optB88-vdW//r²SCAN+rVV10 gives the reaction O-[C3H9Si]* + HfCp(OMe)3 → O-Hf(C5H5)(OMe)2* + [C3H9Si]OMe (HfCp(OMe)3 = (cyclopentadienyl)trimethoxohafnium) at a full inhibitor layer of (dimethylamino)trimethylsilane (bound by SiMe3(NMe2) + H* → SiC3H9* + C2H7N; 2.5 per nm²) on amorphous HfO2 surface bearing 6.7 OH groups per nm² (1.19 nm² surface unit cell) (remark: not checked against measurements; from a constrained structure, not a true saddle; one patch of a glass that a learned potential made) a transition-state energy (relative to the separated reactants) of 0.12 eV and an activation barrier (from the adsorbed state) of 1.28 eV.

rev-vdW-DF2//r²SCAN+rVV10 gives the reaction [C8H17O3P]H* + RuO4 → [C8H17O3P]RuO3(OH)* at a full inhibitor layer of octylphosphonic acid (bound by OctPO3H2 → PC8H18O3* + ½ H2; 5.4 per nm²), less one molecule per cell, on clean Cu(111) (1.48 nm² surface unit cell) (remark: not checked against measurements; the reference layer relaxed to a lower form; the top may be a constrained point on the way into the layer) a transition-state energy (relative to the separated reactants) of 0.05 eV.

optB88-vdW//r²SCAN+rVV10 predicts that the reaction [C4H9S]* + AlEt3 → Et* + [C4H9S]AlEt2 (AlEt3 = triethylaluminium) at a full inhibitor layer of butanethiol (bound by BuSH → C4H9S* + ½ H2; 6.1 per nm²) on clean W(110) (1.48 nm² surface unit cell) (remark: not checked against measurements; an inhibitor lifts off the surface, over an unknown barrier; from a constrained structure, not a true saddle) has a transition-state energy (relative to the separated reactants) of 3.88 eV and an activation barrier (from the adsorbed state) of 4.55 eV.

rev-vdW-DF2//r²SCAN+rVV10 predicts that the reaction Ru(acac)2(CO)2 → C12H13O6Ru* + H* (by C-H scission, with the H going to the surface's N; Ru(acac)2(CO)2 = bis(acetylacetonato)dicarbonylruthenium) at a full inhibitor layer of aniline (bound by aniline → C6H6N* + ½ H2; 4.5 per nm²), less one molecule per cell, on bare (100) face of TiN (1.78 nm² surface unit cell) (remark: not checked against measurements; an unconfirmed saddle) has a transition-state energy (relative to the separated reactants) of 1.35 eV, an activation barrier (from the adsorbed state) of 1.99 eV and a shift of the transition-state energy by the inhibitor (inhibited less uninhibited surface, each at its best site) of 2.88 eV.